DFT results

Within r2SCAN+rVV10, a neutral Ge vacancy (site 3 of 6) in Sn2Ge6Se7Te (space group Pm) (32-atom cell, from the pure elements) (remark: doubtful: the cells may differ in a second way, such as a distortion that only some of them made, so their differences needn't come from the stated change) is found to have an E_f of 1.88 eV. The (001) surface of V2MoO6 (space group P42/mnm) (8.2 Å film) was studied in WC, where its electronic density of states near the Fermi level (within about 0.2 eV) equals 0.545 states/eV per atom. Niobium at the titanium position (Nb_{Ti}) in TiV₂MoO₆ (space group R3) (site fraction 1/4) was studied in r2SCAN (remark: doubtful), where its total spin moment per cell equals 9.002 μB and its max. atomic spin moment m_s equals 2.153 μB. Ga₆PNAs₃Sb (space group Pm) was studied in r2SCAN, where its average distance d_avg from P to the 4 nearest atoms equals 2.372 angstrom and its average distance d_avg from N to the 4 nearest atoms equals 2.095 angstrom. Within r2SCAN+rVV10, MnPd₁₀(100) surface (space group C2/m) (13.4 Å thin film) is found to have an electronic density of states near the Fermi level (within about 0.2 eV) of 1.062 states/eV per atom, a spin polarization near the Fermi level of -34.44 % and a max. atomic spin moment m_s of 4.237 μB. Within r2SCAN+SOC, Cu3Au-type MgPt₃(111) surface (4.5 Å thin film) (remark: doubtful) is found to have an electronic density of states near the Fermi level (within about 0.2 eV) of 0.815 states/eV per atom. Ta₂NbW₃Mo₆ (space group Immm) was studied in r2SCAN+SOC (remark: doubtful: it includes the strain energy of another functional's geometry), where its enthalpy of formation equals -0.13 eV/atom. Cs₂K₂CdAsP (space group R3m) was studied in r2SCAN, where its mean atomic volume equals 42.4 Å³/atom. NaSe(112̄0) surface (space group P6₃/mmc) (7.0 Å thin film) was studied in HSE06, where its calculated E_g (direct) equals 1.686 eV. Niobium at the molybdenum position (Nb_{Mo}) (next to 4 S and 2 Se) in Mo₂V₂S₃Se₅ (space group Pm) (site fraction 1/4) was studied in r2SCAN (remark: doubtful: the cells may be in different spin or electronic states, so their differences needn't come from the stated change), where its electronic density of states near the Fermi level (within about 0.4 eV) equals 0.394 states/eV per atom and its total spin moment per cell equals 3.985 μB. Neutral antisite antimony on the arsenic sublattice (Sb_{As}) (site 1 of 3) in Ga₄BAs₃Sb₂ (space group Cm) (30-atom host supercell) was studied in r2SCAN, where its calculated largest E_g near the Fermi energy equals 0.567 eV and its calculated gap between the highest occupied and lowest unoccupied levels equals 0.567 eV. A film with its surfaces parallel to the (010) planes of Li₂TlCl₃ (~8 Å thick, indexed on the ordered crystal's axes) was studied in TASK, where its EA equals 1.46 eV.